Computed values

According to DFT (PBEsol), a thin (110)-oriented layer of NiFe (~10 Å thick) has a DOS within ~0.2 eV of EF of 0.870 states/eV per atom and a largest atomic spin magnetic moment of 2.921 μ_B.